Computed values

compound, space group, system, functional, remark, surface energy [J/m²]
chalcopyrite magnesium germanium arsenide, -, (102) surface, r2SCAN+rVV10, -, 0.80
NaPF6, Fm-3m, (100) surface, DFT (r2SCAN), -, 0.13
Ag2HgSnSe2S2, C2, (20-1) surface, r2SCAN+rVV10, perhaps lowered by a distortion, 0.44
Sb8S3, R-3m, (01-15) surface, r2SCAN+rVV10, -, 0.50
Sc4AuCd3, P4/mmm, (102) surface, DFT (r2SCAN), -, 1.37
Cs4Co3F10, Cmce, (001) surface, DFT (r2SCAN), -, 0.33
chromium monosulfide (CrS), P63/mmc, (10-10) surface, DFT (r2SCAN), -, 0.56
IrAu8, I4/mmm, (100) surface, DFT (r2SCAN), -, 1.15
Mn2Co3Si, Cmmm, (001) surface, DFT (r2SCAN), -, 2.41
Ba4S3Cl, Cmmm, (010) surface, DFT (r2SCAN), -, 0.38
Pb8Te, I4/mmm, (301) surface, DFT (r2SCAN), -, 0.26
Sc4Ir7Ge6, Im-3m, (110) surface, DFT (r2SCAN), -, 1.97
Li2BeI4, I-4, (110) surface, r2SCAN+rVV10, -, 0.30
Zn2CrN3, Cmc21, (010) surface, DFT (r2SCAN), -, 1.23
ordered Sr0.5Ca0.5Pb3, P4/mmm, (112) surface, DFT (r2SCAN), -, 0.47
P4O7Se, P-1, (1-11) surface, r2SCAN+D4, -, 0.13